{"compound": "ZrSnS4", "system": "sheet", "method": "MS-B86bl", "ionization potential [eV]": 6.7}
{"compound": "ordered SnSi1.5Ge1.5C", "space_group": "I-4m2", "system": "Pb on the Si site (next to 4 C), 1 in 15", "method": "SevenNet-l3i5 (machine-learned potential)", "ΔE_sub [eV]": 0.7}
{"compound": "BiCu2YO2Se2", "space_group": "P4mm", "system": "P on the Se site (site 1 of 2), 1 in 8", "method": "optB88-vdW", "calculated largest energy gap near the Fermi level [eV]": 0.364, "calculated electronic gap between occupied and empty levels [eV]": 0.000}
{"compound": "Pd3Sn", "space_group": "I4/mmm", "system": "neutral H interstitial, 32-atom cell", "method": "HSE06", "electronic density of states near the Fermi level (within about 0.4 eV) [states/eV per atom]": 0.277}
{"compound": "Pd3Co", "space_group": "P63/mmc", "method": "r²SCAN-L", "net magnetization [μB/atom]": 0.8, "experiment": "Pd3Co (phase not stated): saturation moment per atom 0.84 μB"}
{"compound": "YSc2InN4", "space_group": "C2/m", "system": "neutral N vacancy (next to 1 In, 4 Sc and 1 Y), 32-atom cell, from the pure elements", "method": "optB88-vdW", "remark": "doubtful: it includes the strain energy of another functional's geometry", "defect formation energy [eV]": 3.6}
{"compound": "CoHfSi", "space_group": "P4/nmm", "system": "(100) face, 7.4 Å film", "method": "PBEsol+DMFT", "long-time d-shell moment in the paramagnet (maximum over sites) [μB]": 0.173, "largest instantaneous d-shell magnetic moment [μB]": 1.392, "quasiparticle mass renormalisation": 1.164}
{"compound": "SnCs2Cl4Br2", "space_group": "I4/mmm", "method": "PET-MAD-S 1.6 (machine-learned potential)", "formation energy from the elements [eV per atom]": -1.7}
{"compound": "Mg3H4Si2O9", "space_group": "P31m", "system": "sheet, 1 layer", "method": "r²SCAN+D3(BJ)", "formation energy from the elements [eV per atom]": -2.4}
{"compound": "Bi3Sr7O2", "space_group": "I4/mmm", "system": "Ba on the Sr site (site 3 of 3), 1 in 14", "method": "HSE06", "electronic density of states near the Fermi level (within about 0.4 eV) [states/eV per atom]": 0.374}
{"compound": "Mo3Zn2O8", "space_group": "P63mc", "method": "PBEsol", "remark": "doubtful: this method may have relaxed the cell to another structure than the given one", "electronic density of states near the Fermi level (within about 0.4 eV) [states/eV per atom]": 0.108}
{"compound": "scheelite-type VLuO4", "system": "(101) face, 9.0 Å film", "method": "r²SCAN+rVV10", "ionization potential [eV]": 6.4}